Computed values

Ga5In in Cmmm, orthorhombic
functional: r2SCAN
abs. cross section per particle volume (small sphere in water, 400–700 nm): 2.4 μm²/μm³
abs. cross section per particle volume (small sphere in water, 700–1350 nm): 0.80 μm²/μm³

Ta8Tc in I4/mmm
functional: r2SCAN
abs. cross section per particle volume (small sphere in water, 400–700 nm): 13 μm²/μm³
abs. cross section per particle volume (small sphere in water, 700–1350 nm): 6.1 μm²/μm³

Ir4Sc5La in P4/mmm, tetragonal
functional: r2SCAN
abs. cross section per particle volume (small sphere in water, 400–700 nm): 23 μm²/μm³
abs. cross section per particle volume (small sphere in water, 700–1350 nm): 4.2 μm²/μm³

Ga5CoSc3 in P-62m, hexagonal
functional: r2SCAN
abs. cross section per particle volume (small sphere in water, 400–700 nm): 12 μm²/μm³
abs. cross section per particle volume (small sphere in water, 700–1350 nm): 4.9 μm²/μm³

NiHfP in P-6m2, hexagonal
functional: r2SCAN
abs. cross section per particle volume (small sphere in water, 400–700 nm): 13 μm²/μm³
abs. cross section per particle volume (small sphere in water, 700–1350 nm): 6.2 μm²/μm³

AuPdTa in Imm2, orthorhombic
functional: r2SCAN
abs. cross section per particle volume (small sphere in water, 400–700 nm): 13 μm²/μm³
abs. cross section per particle volume (small sphere in water, 700–1350 nm): 4.3 μm²/μm³

TiCuZn in P4/nmm
functional: r2SCAN
abs. cross section per particle volume (small sphere in water, 400–700 nm): 14 μm²/μm³
abs. cross section per particle volume (small sphere in water, 700–1350 nm): 4.2 μm²/μm³

Sc4AuN3 in P6_3/mmc, hexagonal
functional: r2SCAN
abs. cross section per particle volume (small sphere in water, 400–700 nm): 20 μm²/μm³
abs. cross section per particle volume (small sphere in water, 700–1350 nm): 10 μm²/μm³

In3Mg6Sr2 in P-62m, hexagonal
functional: r2SCAN
abs. cross section per particle volume (small sphere in water, 400–700 nm): 19 μm²/μm³
abs. cross section per particle volume (small sphere in water, 700–1350 nm): 5.6 μm²/μm³

La12Ni6Au in Im-3
functional: r2SCAN
abs. cross section per particle volume (small sphere in water, 400–700 nm): 19 μm²/μm³
abs. cross section per particle volume (small sphere in water, 700–1350 nm): 4.2 μm²/μm³

Ga3In4AgSr2 in P-4m2, tetragonal
functional: r2SCAN
abs. cross section per particle volume (small sphere in water, 400–700 nm): 12 μm²/μm³
abs. cross section per particle volume (small sphere in water, 700–1350 nm): 5.2 μm²/μm³

InZn2Sc2 in Cmmm, orthorhombic
functional: r2SCAN
abs. cross section per particle volume (small sphere in water, 400–700 nm): 20 μm²/μm³
abs. cross section per particle volume (small sphere in water, 700–1350 nm): 7.9 μm²/μm³

In2Au2Mg5 in Cmce, orthorhombic
functional: r2SCAN
abs. cross section per particle volume (small sphere in water, 400–700 nm): 8.8 μm²/μm³
abs. cross section per particle volume (small sphere in water, 700–1350 nm): 2.0 μm²/μm³

ZnPd5Y6 in Cmmm, orthorhombic
functional: r2SCAN
abs. cross section per particle volume (small sphere in water, 400–700 nm): 32 μm²/μm³
abs. cross section per particle volume (small sphere in water, 700–1350 nm): 7.9 μm²/μm³

ordered SrPt3Ge0.5Si0.5 in C2/m, monoclinic
functional: r2SCAN
abs. cross section per particle volume (small sphere in water, 400–700 nm): 16 μm²/μm³
abs. cross section per particle volume (small sphere in water, 700–1350 nm): 5.9 μm²/μm³

ordered SrPt2Ga0.5Al1.5 in P-4m2, tetragonal
functional: r2SCAN
abs. cross section per particle volume (small sphere in water, 400–700 nm): 29 μm²/μm³
abs. cross section per particle volume (small sphere in water, 700–1350 nm): 4.8 μm²/μm³